Formula, Space group, System, Theory, Remark, "Equilibrium activation energy Q for diffusion via Si vacancies in the Ti-rich limit, measured from its lowest-energy site [eV]", "Equilibrium activation energy for diffusion by the Si vacancy mechanism, relative to its most stable site (Si-rich limit) [eV]"
TiSi2, Fddd, "solute Bi atoms, rich limits set by the pure elements or spontaneous vacancies, ignoring other compounds", DFT (r2SCAN), this method missed its lab check, 2.11, 2.91